Within PBEsol, trigonal TiAgKF6 (P312) (remark: doubtful) is found to have an electron band mass of 5.23 m_0. orthorhombic La2OSe2 (Ibam) was studied in PBEsol, where its electron band mass equals 0.40 m_0. Within mBEEF, tetragonal CuNa4CsO2Se (P4/mmm) is found to have an electron band mass of 0.68 m_0. Within r2SCAN, PbGe3Sn2S2Se4 (Amm2) is found to have an electron band mass of 0.25 m_0. Within r²SCAN+D3(BJ), tetragonal CaS3 (calcium trisulfide) (P-421m) is found to have an electron band mass of 0.59 m_0. Within AM05, orthorhombic Ag2SiS3 (Cmc21) is found to have an electron band mass of 0.21 m_0. Within PBEsol, rhombohedral InCsO2 (R-3m) is found to have an electron band mass of 0.28 m_0. KCu3Se2 (P-3m1) was studied in r2SCAN, where its electron band mass equals 0.38 m_0. Within LDA, Li2BaCaAs2 (P-3m1) is found to have an electron band mass of 0.43 m_0. tetragonal ordered Mg0.5Cd0.5SiP2 (I-4) was studied in PBEsol, where its electron band mass equals 0.41 m_0. Within r2SCAN, monoclinic La4C4SO3 (Cm) (remark: doubtful) is found to have an electron band mass of 1.88 m_0. trigonal SnB2O3H2 (P31m) was studied in HSE06, where its electron band mass equals 1.23 m_0. monoclinic AsSCl (P21/m) was studied in rVV10 (remark: doubtful), where its electron band mass equals 0.35 m_0. Within r2SCAN, tetragonal AgLuBa2O4 (P4/mmm) is found to have an electron band mass of 1.28 m_0. tetragonal KCsTeBr4I2 (I-4m2) was studied in PBEsol, where its electron band mass equals 0.31 m_0. MgZn2SSe2 (I-4m2) was studied in BEEF-vdW, where its electron band mass equals 0.16 m_0. Within r²SCAN+rVV10, orthorhombic ZnAg2SiS2Se2 (Fmm2) is found to have an electron band mass of 0.17 m_0. tetragonal ordered Cs0.5Rb0.5CaBi (P4mm) was studied in BLYP, where its electron band mass equals 0.16 m_0. cubic ordered Rb0.5K0.5ZnF3 (Fm-3m) was studied in mBJ, where its electron band mass equals 0.55 m_0. Within SCAN+rVV10, RbKNaSb (F-43m) is found to have an electron band mass of 0.14 m_0. Within PBEsol, monoclinic Zn2PbSeTe2 (Cm) is found to have an electron band mass of 0.51 m_0. trigonal ScKS2 (P-3m1) was studied in LDA, where its electron band mass equals 0.71 m_0. monoclinic AlGa2AsS3 (Cm) was studied in LDA+SOC, where its electron band mass equals 0.15 m_0. rhombohedral CaLi2Na2P2 (R-3m) was studied in r2SCAN, where its electron band mass equals 0.46 m_0.